With r²SCAN + Boltzmann transport with a constant mean free path, we obtain for D022 Al₃Ta (r2SCAN-relaxed structure) (remark: not checked against measurements) a transverse orbital magnetoresistance Δρ/ρ at Bλ = 100 T nm (averaged over three axes) of 2.8 %, a transverse orbital magnetoresistance Δρ/ρ at Bλ = 1000 T nm (averaged over three axes) of 90 %, an orbital Δρ∥/ρ0 averaged over three axes at Bℓ = 100 T·nm of 0.74 % and an orbital Δρ∥/ρ0 averaged over three axes at Bℓ = 1000 T·nm of 8.5 %. Calculations on a Zn atom (bonded to 4 O at 1.89 to 2.16 Å) in amorphous mixed oxide of indium, gallium and zinc in the atomic proportions 2:1:3 (no defects, quench #1) with r²SCAN with semicore states (remark: such values missed their lab check; a learned potential made the glass) yield a C_Q(⁶⁷Zn) of 34.9 MHz. Calculations on the reaction HfCl4 → HfCl3* + Cl* at a full inhibitor layer of acetylacetone (enol) (bound by Hacac → C5H7O2* + ½ H2; 2.5 per nm²) on clean Ru(0001) (surface cell area 1.57 nm², p = 10 Pa) with transition-state theory on rev-vdW-DF2//r²SCAN+rVV10 (remark: not checked against measurements; the inhibitors move aside, over an unknown barrier; with estimated vibrations) yield a decadic logarithm of the rate coefficient in s⁻¹ for reaction out of the adsorbed state at 250 °C of 8.1. With PBE0-D3(BJ)//ωB97X-D3(BJ), we obtain for dissociative electron attachment to gas-phase RuF₆ yielding F⁻ and RuF₅ (remark: not checked against measurements) a 0 K thermochemical threshold energy of -1.52 eV. With ωB97M-V, we obtain for the gas-phase reaction TiH4 + H2S → TiH3(SH) + H2 a modulus of the imaginary harmonic frequency of the transition structure of 500 cm-1, a breaking S-H bond length in the transition state of 1.454 Å, a breaking Ti-H bond length in the transition state of 1.732 Å, a H···H separation in the TS geometry for the nascent bond of 1.368 Å and a dTS(Ti-S), forming bond of 2.596 Å. With r²SCAN+rVV10, we obtain for HfCl4 adsorbed on a full inhibitor layer of butanethiol (bound by BuSH → C4H9* + S* + ½ H2; 2.7 per nm²), less one molecule per cell, on clean W(110) (lateral cell area: 1.48 nm²) a d(Hf_ads–W_surf), shortest of 2.87 Å, a d(Cl_ads–W_surf), shortest of 2.55 Å, a vertical distance of the precursor's Hf above the undisturbed layer's highest heavy atom of -1.8 Å and a net Bader charge of the adsorbed molecule of -0.57 e. Calculations on an F atom (bonded to Ti of the surface; one of 2 alike) of reacted XeF2 (split into Xe (on Ti) and 2 × F (on Ti)) on clean TiN(100) surface (at a coverage of 0.86/nm²) with RPBE ΔSCF on r²SCAN+rVV10 geometries (remark: its lab check passed, but had no case like this; other products may be lower) yield a F 1s binding energy (referenced to the Fermi level, calibrated to one measured line) of 683.92 eV. With r²SCAN+rVV10, we obtain for wurtzite Al₀.₇₅Sc₀.₂₅N containing 8.33 at.% lanthanum relative to total cations ((0001) film, equibiaxial strain -2%, one SQS realization, cell contents Al₃₂Sc₁₂La₄N₄₈) an effective CN of N of 3.6 and an average bond length lav of N of 1.935 Å.